First-principles data

| Crystal | Symmetry | System | Functional | Remark | Calculated energy band gap [eV] |
|---|---|---|---|---|---|
| Co3Ni | P6_3/mmc | -1.6% uniaxial strain parallel to [1-100] | PBEsol+DMFT | - | 0.00 |
| YbPt3B2 | P6/mmm | - | TPSS | 4f levels left out | 0.00 |
| Zn4SeSTe2 | C2 | - | r2SCAN | - | 1.86 |
| Ga2Al3PAs4 | Imm2 | - | PBEsol | - | 1.20 |
| CaPdCuGa2 | I-4m2 | - | PBEsol | - | 0.00 |
| In2GaBP4 | Amm2 | - | HSE06 | - | 1.16 |
| BiVF6 | Fm-3m | - | TPSS | - | 0.00 |
| Mg3Zn3S4Se2 | P3m1 | - | PBEsol | - | 1.92 |
| MgCd2Te3 | Cc | -0.5% uniaxial strain parallel to [010] | HSE06 | - | 2.08 |
| Cs2UO4 | I4/mmm | - | PBEsol+U | - | 2.82 |
| Fe3Sn2 | R-3m | +3% uniaxial strain parallel to [0001] | PBEsol | - | 0.00 |
| ZrHf2Se6 | P-31m | - | MS-PBEl | - | 0.60 |